{"compound": "non-crystalline InGaZnO₄", "system": "O atom (bonded to 3 Ga; 3.67 Å from the defect) at an O vacancy holding one H (charge +1; as H on metal; the missing O was bonded to 1 In and 2 Ga; nearest metals Ga at 1.9 Å, Ga at 2.1 Å, In at 2.3 Å, Zn at 2.8 Å and Zn at 3.1 Å)", "method": "r2SCAN", "remark": "such values missed their lab check; a learned potential made the glass; includes a lasting rearrangement of the glass", "quadrupole coupling C_Q of ¹⁷O [MHz]": 5.14, "field-gradient asymmetry η": 0.23}